Calculated properties

Gd2Rh3Al (R-3m), at 7.5 GPa by DFT (r2SCAN) -> volume 17.1 Å³/atom
HfFe6Ge6 (P6/mmm), -2.4% biaxial strain in the (10-10) plane by BLYP -> computed band gap 0.00 eV